DFT results

[PBEsol on r²SCAN geometries] orthorhombic zirconium disilicide in No. 63, Zn in solid solution, rich limits set by the pure elements or spontaneous vacancies, ignoring other compounds (remark: not checked against measurements): equilibrium activation energy of diffusion as an interstitial, from its most stable site (Zr-rich) = 4.50 eV, equilibrium activation energy of diffusion as an interstitial, from its most stable site (Si-rich) = 3.36 eV
[RPBE on r²SCAN geometries] orthorhombic molybdenum mononitride in No. 62, Rh in solid solution, rich limits set by the pure elements or spontaneous vacancies, ignoring other compounds (remark: not checked against measurements; the perfect host can distort, which makes this less sure; this route is in doubt): equilibrium activation energy of diffusion as an interstitial, from its most stable site (Mo-rich) = 6.46 eV, equilibrium activation energy of diffusion as an interstitial, from its most stable site (N-rich) = 6.90 eV
[r2SCAN] hexagonal niobium disilicide in No. 180, Al in solid solution, rich limits set by the pure elements or spontaneous vacancies, ignoring other compounds (remark: not checked against measurements): equilibrium activation energy of diffusion as an interstitial, from its most stable site (Nb-rich) = 4.73 eV, equilibrium activation energy of diffusion as an interstitial, from its most stable site (Si-rich) = 3.93 eV
[PBEsol on r²SCAN geometries] orthorhombic dinickel silicide in No. 62, Ga in solid solution, rich limits set by the pure elements or spontaneous vacancies, ignoring other compounds (remark: not checked against measurements; this route is in doubt): equilibrium activation energy of diffusion as an interstitial, from its most stable site (Ni-rich) = 6.17 eV, equilibrium activation energy of diffusion as an interstitial, from its most stable site (Si-rich) = 4.30 eV
[RPBE on r²SCAN geometries] Ti5Si3 in P63/mcm, dissolved Cr, rich limits set by the pure elements or spontaneous vacancies, ignoring other compounds (remark: not checked against measurements; this route is in doubt): equilibrium activation energy of diffusion as an interstitial, from its most stable site (Ti-rich) = 2.10 eV, equilibrium activation energy of diffusion as an interstitial, from its most stable site (Si-rich) = 3.30 eV
[RPBE on r²SCAN geometries] RuSi in Pm-3m, dissolved Co, rich limits set by the pure elements or spontaneous vacancies, ignoring other compounds (remark: not checked against measurements; a structure wasn't relaxed in its final electronic state): equilibrium activation energy of diffusion as an interstitial, from its most stable site (Ru-rich) = 5.31 eV, equilibrium activation energy of diffusion as an interstitial, from its most stable site (Si-rich) = 5.78 eV
[PBEsol on r²SCAN geometries] hexagonal molybdenum phosphide in No. 187, Sn in solid solution, rich limits set by the pure elements or spontaneous vacancies, ignoring other compounds (remark: not checked against measurements): equilibrium activation energy of diffusion as an interstitial, from its most stable site (Mo-rich) = 9.05 eV, equilibrium activation energy of diffusion as an interstitial, from its most stable site (P-rich) = 7.53 eV
[optB86b-vdW on r²SCAN geometries] TiSi in Pnma, dissolved Mg, rich limits set by the pure elements or spontaneous vacancies, ignoring other compounds (remark: not checked against measurements): equilibrium activation energy of diffusion as an interstitial, from its most stable site (Ti-rich) = 5.96 eV, equilibrium activation energy of diffusion as an interstitial, from its most stable site (Si-rich) = 6.26 eV
[r2SCAN] orthorhombic iridium monosilicide in No. 62, Ge in solid solution, rich limits set by the pure elements or spontaneous vacancies, ignoring other compounds (remark: not checked against measurements; a lower, disordered structure isn't counted; this route is in doubt): equilibrium activation energy of diffusion as an interstitial, from its most stable site (Ir-rich) = 4.15 eV, equilibrium activation energy of diffusion as an interstitial, from its most stable site (Si-rich) = 2.76 eV
[RPBE on r²SCAN geometries] cubic hafnium carbide in No. 225, Sn in solid solution, rich limits set by the pure elements or spontaneous vacancies, ignoring other compounds (remark: not checked against measurements): equilibrium activation energy of diffusion as an interstitial, from its most stable site (Hf-rich) = 8.20 eV, equilibrium activation energy of diffusion as an interstitial, from its most stable site (C-rich) = 9.32 eV
[PBEsol on r²SCAN geometries] hexagonal vanadium nitride in No. 187, Ti in solid solution, rich limits set by the pure elements or spontaneous vacancies, ignoring other compounds (remark: not checked against measurements; this route is in doubt): equilibrium activation energy of diffusion as an interstitial, from its most stable site (V-rich) = 10.35 eV, equilibrium activation energy of diffusion as an interstitial, from its most stable site (N-rich) = 13.11 eV
[RPBE on r²SCAN geometries] hexagonal zirconium diboride in No. 191, Be in solid solution, rich limits set by the pure elements or spontaneous vacancies, ignoring other compounds (remark: not checked against measurements; may not be converged with the cell's size; this route is in doubt): equilibrium activation energy of diffusion as an interstitial, from its most stable site (Zr-rich) = 7.68 eV, equilibrium activation energy of diffusion as an interstitial, from its most stable site (B-rich) = 6.19 eV